Calculated properties

rhombohedral LiRbBr$_{2}$ (space group R$\bar{3}$m) was studied in DFT-PBEsol, where its calculated smallest direct gap equals 4.080 eV.

LiO2Cl (space group Cmcm) (at 2 GPa) was studied in GW (G0W0@HSE06), where its calculated smallest direct gap equals 7.603 eV.

monoclinic ZnCu$_{2}$SiSSe$_{3}$ (space group Cm) was studied in r2SCAN+D3(BJ), where its calculated smallest direct gap equals 1.087 eV.

Within DFT-r2SCAN, rhombohedral zinc monoselenide (ZnSe) (space group R3m) ((0001) plane strained biaxially by +2%) is found to have a calculated smallest direct gap of 1.710 eV. Experimentally, unstrained ZnSe (F-43m) has a band gap of 2.8 eV (0 K).

Within DFT-r2SCAN, tetragonal zinc germanium diphosphide (ZnGeP$_{2}$) (space group P$\bar{4}$m2) is found to have a calculated smallest direct gap of 0.630 eV. Measurements on ZnGeP2 (chalcopyrite, I-42d) find a smallest direct gap of 2.37 eV (298 K).

Within LMBJ, tetragonal ZnMgLi$_{2}$As$_{2}$ (space group P$\bar{4}$m2) is found to have a calculated smallest direct gap of 1.794 eV.

Within DFT-HSE06, orthorhombic PtK$_{2}$As$_{2}$ (space group Cmcm) is found to have a calculated smallest direct gap of 1.154 eV.

rhombohedral LaF$_{2}$Cl (space group R$\bar{3}$m) was studied in DD-RSH-CAM, where its calculated smallest direct gap equals 9.498 eV.